Q: What does r2SCAN+rVV10 give for C8H7NO2S (P21/c)?
A: The mean Bader effective charge QB of C is 0.06 e, the mean Bader effective charge QB of H is 0.07 e, the mean Bader effective charge QB of O is -1.35 e, the mean Bader effective charge QB of N is -1.19 e and the mean Bader effective charge QB of S is 2.87 e.

Q: What does DFT-r2SCAN give for Zr2CuGe2 (C2/m)?
A: The mean Bader effective charge QB of Zr is 1.38 e, the mean Bader effective charge QB of Cu is -0.51 e and the mean Bader effective charge QB of Ge is -1.12 e.

Task: estimate the DFT-r2SCAN result for InZn₆Y₂ (P3̄m1).
Answer: mean Bader effective charge QB of Y 1.58 e, mean Bader effective charge QB of Zn -0.45 e and mean Bader effective charge QB of In -0.47 e

Q: What does DFT-r2SCAN give for Ga₂NbHf₂ (P4/mbm)?
A: The mean Bader effective charge QB of Hf is 1.31 e, the mean Bader effective charge QB of Nb is 0.22 e and the mean Bader effective charge QB of Ga is -1.42 e.